* low-temperature monoclinic BaBiO3 (P21/c, monoclinic): r2SCAN ΔE(VB1–VB2) 0.00 eV
* BaAg2S2 (Pnma): r2SCAN ΔE(VB1–VB2) 0.15 eV
* Cs2CuICl6 (I4/mmm, tetragonal): r²SCAN+rVV10 ΔE(VB1–VB2) 0.00 eV
* Dion–Jacobson RbNdTa2O7 (P4/mmm, tetragonal): r2SCAN ΔE(VB1–VB2) 0.00 eV
* LuCuOS (P4/nmm, tetragonal): r2SCAN ΔE(VB1–VB2) 0.00 eV
* ZnGa2Se3S (P1, triclinic): r2SCAN ΔE(VB1–VB2) 0.01 eV
* SiO2 (Ia-3d, cubic): r2SCAN ΔE(VB1–VB2) 0.00 eV
* C5H11F3N2 (P-1, triclinic): r²SCAN+rVV10 ΔE(VB1–VB2) 0.34 eV
* C11H7N5 (Cc, monoclinic): r²SCAN+rVV10 ΔE(VB1–VB2) 0.25 eV
* Ba3SrGe2O8 (P-3m1, trigonal): r2SCAN ΔE(VB1–VB2) 0.00 eV
* C17H20O2 (P-1, triclinic): r²SCAN+rVV10 ΔE(VB1–VB2) 0.03 eV
* Ag3SbBr2Cl6 (C2/m, monoclinic): r²SCAN+rVV10 ΔE(VB1–VB2) 0.06 eV